First-principles data

Task: estimate the DFT (PBE) result for B2S2Te (I41md) (remark: doubtful).
Answer: directional harmonic mean hole mass ⟨1/mh*⟩⁻¹ 0.864 mₑ

Q: What does DFT (PBEsol) give for BaSrZr2O6 (Imm2) (-3% biaxial strain in the (010) plane, other dimensions held) (remark: doubtful)?
A: The directional harmonic mean hole mass ⟨1/mh*⟩⁻¹ is 2.400 mₑ and the strain energy is 35.52 meV atom⁻¹.

Experiment gives unstrained TiO2 (anatase, I41/amd) a hole mass of 0.8 m_e (298 K).
Q: What does DFT (PBEsol) give for titania (TiO₂) (No. 154) (with the lattice vectors of GeO₂) (remark: doubtful)?
A: The directional harmonic mean hole mass ⟨1/mh*⟩⁻¹ is 1.735 mₑ.

Q: What does r2SCAN meta-GGA give for SbTaO₄ (No. 65) (remark: doubtful)?
A: The directional harmonic mean hole mass ⟨1/mh*⟩⁻¹ is 1.210 mₑ.

Task: estimate the DFT (PBEsol) result for ordered SnGe₀.₅Si₀.₅O₃ (No. 146).
Answer: directional harmonic mean hole mass ⟨1/mh*⟩⁻¹ 0.492 mₑ

Task: estimate the DFT (PBE) result for cubic indium digermanate (under biaxial strain of +0.5% in the (110) plane) (remark: doubtful).
Answer: directional harmonic mean hole mass ⟨1/mh*⟩⁻¹ 1.868 mₑ

Task: estimate the DFT (PBE) result for Cd4Zn3Se7 (Imm2).
Answer: directional harmonic mean hole mass ⟨1/mh*⟩⁻¹ 0.202 mₑ

Experimentally, unstrained SiC (4H, P63mc) has a hole mass of 1 m_e (density-of-states).
Task: estimate the PBEsol+D3 result for 4H-carborundum (under biaxial strain of -3% in the (0001) plane).
Answer: directional harmonic mean hole mass ⟨1/mh*⟩⁻¹ 0.749 mₑ, strain energy 37.52 meV atom⁻¹ and average in-plane normal stress (+ tensile, − compressive) -20.39 GPa

Q: What does GLLB-SC give for Zn₃SSe₂ (No. 156)?
A: The directional harmonic mean hole mass ⟨1/mh*⟩⁻¹ is 0.318 mₑ.

Q: What does r²SCAN+rVV10 give for diboron trisulfide (B₂S₃) (No. 167)?
A: The directional harmonic mean hole mass ⟨1/mh*⟩⁻¹ is 0.563 mₑ.

Task: estimate the DFT (PBE) result for LaBiAl₂O₆ (No. 132).
Answer: directional harmonic mean hole mass ⟨1/mh*⟩⁻¹ 1.174 mₑ, largest normal-mode wavenumber at the simulation cell's Brillouin-zone center 718.7 cm^-1 and relative energy E_rel (reference: I4̄2m ordering) 2.333 meV atom⁻¹

Task: estimate the AM05 result for Sc₂GaN₃ (No. 156).
Answer: directional harmonic mean hole mass ⟨1/mh*⟩⁻¹ 3.416 mₑ

Task: estimate the r2SCAN meta-GGA result for a 2D form of ordered GeSe₀.₅Te₀.₅ (ε_biax = +2% in plane).
Answer: directional harmonic mean hole mass ⟨1/mh*⟩⁻¹ 0.223 mₑ

Q: What does GLLB-SC give for SnHf₃O₈ (No. 65)?
A: The directional harmonic mean hole mass ⟨1/mh*⟩⁻¹ is 2.240 mₑ.

Task: estimate the optB88-vdW result for LaOH (No. 70) (at 12 GPa).
Answer: directional harmonic mean hole mass ⟨1/mh*⟩⁻¹ 1.079 mₑ

Task: estimate the optB88-vdW result for MgIn₂HfO₆ (No. 164) (ε_[112̄0] = +1.5%, uniaxial) (remark: doubtful).
Answer: directional harmonic mean hole mass ⟨1/mh*⟩⁻¹ 2.019 mₑ

Task: estimate the r²SCAN+D3(BJ) result for ordered Sn₀.₇₅Ge₀.₂₅O₂ (No. 10) (remark: doubtful).
Answer: directional harmonic mean hole mass ⟨1/mh*⟩⁻¹ 3.495 mₑ

Q: What does DFT (PBE) give for aluminum orthovanadate (AlVO₄) (No. 65) (remark: doubtful: the gap is so narrow that the bands may be inverted)?
A: The directional harmonic mean hole mass ⟨1/mh*⟩⁻¹ is 1.822 mₑ.

Q: What does mBJ give for K2S (Pnma) (on the lattice of Rb2S) (remark: doubtful)?
A: The directional harmonic mean hole mass ⟨1/mh*⟩⁻¹ is 4.956 mₑ.

Q: What does DFT-LDA give for B4N3P (P-6m2)?
A: The directional harmonic mean hole mass ⟨1/mh*⟩⁻¹ is 0.077 mₑ, the arithmetic mean of the Voigt and Reuss shear moduli is 65.89 GPa, the VRH-averaged elastic modulus E is 164.8 GPa, the c11 is 643.5 GPa and the c12 is 208.0 GPa.

Q: What does rev-vdW-DF2 give for ordered GeS₀.₅Se₀.₅ (No. 11) (-2.4% strain along the [100] axis, no transverse cell relaxation)?
A: The directional harmonic mean hole mass ⟨1/mh*⟩⁻¹ is 0.498 mₑ, the strain energy is 1.906 meV atom⁻¹ and the tension-positive uniaxial stress is -1.051 GPa.

Task: estimate the DFT (PBEsol) result for ordered Sc₀.₅Ga₀.₁₂₅Al₀.₃₇₅N (No. 6) (ε_[100] = +2%, uniaxial).
Answer: directional harmonic mean hole mass ⟨1/mh*⟩⁻¹ 0.319 mₑ, strain energy 4.701 meV atom⁻¹ and tension-positive uniaxial stress 7.568 GPa

Task: estimate the DFT (PBEsol) result for YScAlN₃ (No. 65) (remark: doubtful: the gap is so narrow that the bands may be inverted).
Answer: directional harmonic mean hole mass ⟨1/mh*⟩⁻¹ 0.358 mₑ

Task: estimate the DFT (PBEsol) result for BaHfTi₂O₇ (No. 74) (at 16 GPa).
Answer: directional harmonic mean hole mass ⟨1/mh*⟩⁻¹ 0.704 mₑ

Task: estimate the DFT (PBE) result for tetragonal TlInTe2 (I4/mcm) (+3% shear strain between [100] and [001]).
Answer: directional harmonic mean hole mass ⟨1/mh*⟩⁻¹ 0.435 mₑ, strain energy 1.022 meV atom⁻¹ and shear stress 0.317 GPa

Q: What does DFT (PBE) give for ordered Ge₀.₁₂₅Si₀.₈₇₅ (No. 115) (-3% biaxial strain in (001), no Poisson relaxation) (remark: doubtful: the gap is so narrow that the bands may be inverted)?
A: The directional harmonic mean hole mass ⟨1/mh*⟩⁻¹ is 0.206 mₑ.

Q: What does PBE+D3(BJ) give for WSSe (No. 8) (under biaxial strain of +0.8% in the (100) plane)?
A: The directional harmonic mean hole mass ⟨1/mh*⟩⁻¹ is 0.705 mₑ, the strain energy is 1.842 meV atom⁻¹ and the average in-plane normal stress (+ tensile, − compressive) is 2.052 GPa.

Q: What does DFT (PBEsol) give for Ge₂SiN₄ (No. 122) (under biaxial strain of -1% in the (001) plane) (remark: doubtful)?
A: The directional harmonic mean hole mass ⟨1/mh*⟩⁻¹ is 1.400 mₑ.

Task: estimate the GFN1-xTB (tight binding) result for ordered W₀.₇₅Mo₀.₂₅Se₂ (No. 25) (ε_[010] = -1.5%, uniaxial).
Answer: directional harmonic mean hole mass ⟨1/mh*⟩⁻¹ 0.650 mₑ, strain energy 1.096 meV atom⁻¹ and tension-positive uniaxial stress -1.295 GPa

Q: What does GLLB-SC give for BeCd₂HgSe₄ (No. 25)?
A: The directional harmonic mean hole mass ⟨1/mh*⟩⁻¹ is 0.271 mₑ.

Q: What does DFT (PBE) give for Al₃AsSb₂ (No. 115) (ε_[001] = +2.25%, uniaxial)?
A: The directional harmonic mean hole mass ⟨1/mh*⟩⁻¹ is 0.161 mₑ, the strain energy is 2.570 meV atom⁻¹ and the tension-positive uniaxial stress is 1.359 GPa.

Q: What does LAK give for YInGa₂O₆ (No. 164) (under biaxial strain of +1.5% in the (0001) plane)?
A: The directional harmonic mean hole mass ⟨1/mh*⟩⁻¹ is 2.101 mₑ.